DFT results

According to HSE, a neutral yttrium vacancy defect in Y-Au-In compound Y₂Au₂In (P4/mbm) (30-atom cell) has a DOS within ~0.4 eV of EF of 0.511 states/eV per atom.
According to GGA-PBEsol, the calcium silver copper arsenide Ca₂AgCu₄As₃ (C222) has a DOS within ~0.4 eV of EF of 0.304 states/eV per atom.
At the HSE level, a neutral platinum vacancy defect (5-fold site) in lutetium platinum silicide LuPt₂Si₂ (P4/nmm) (30-atom cell) shows a DOS within ~0.4 eV of EF of 0.380 states/eV per atom.
At the SG4 level, the V-Mo compound V₃Mo₄ (R3̄) shows a DOS within ~0.4 eV of EF of 0.761 states/eV per atom.
At the GGA-PBEsol level, neutral interstitial oxygen in Nb-Cr compound Nb₂Cr (I4/mmm) (27-atom cell) shows a DOS within ~0.4 eV of EF of 0.946 states/eV per atom.
At the HSEsol level, Ge substituting for Al in ScNiAl (P31m) (1 in 9) shows a DOS within ~0.4 eV of EF of 0.494 states/eV per atom.
According to r²SCAN, molybdenum on the tantalum site in ordered Ta₀.₅Nb₀.₅W₃ (P4/mmm) (1 in 4) has a DOS within ~0.4 eV of EF of 0.381 states/eV per atom.
At the r²SCAN level, neutral interstitial nitrogen in Mg-Ga-Sn compound Mg₁₄GaSn (P6̄m2) (32-atom cell) shows a DOS within ~0.4 eV of EF of 0.376 states/eV per atom.
At the GGA-PBEsol level, a neutral N interstitial in Rh2Pt9Au (P4/mmm) (24-atom cell) shows a DOS within ~0.4 eV of EF of 1.279 states/eV per atom.
According to MS1, sodium on the scandium site in discandium carbide (Sc₂C) (P3̄m1) (1 in 18) has a DOS within ~0.4 eV of EF of 0.662 states/eV per atom.
According to GGA-PBEsol, Mg7NiO8 (P4/mmm) (remark: doubtful: the moment doesn't fit the electron count, so bands are partly filled on this k-mesh) has a DOS within ~0.4 eV of EF of 0.107 states/eV per atom, a near-EF spin polarization of -2.23 % and a largest local magnetic moment (spin contribution) of 0.984 Bohr magnetons.
At the HSE level, a neutral cobalt vacancy defect (6-fold site) in barium lanthanum cobalt oxide Ba₂La₂Co₄O₁₁ (Pmmm) (38-atom cell) shows a DOS within ~0.4 eV of EF of 0.077 states/eV per atom, a near-EF spin polarization of 99.86 %, a net μ_spin per cell of 15 Bohr magnetons and a largest local magnetic moment (spin contribution) of 2.582 Bohr magnetons.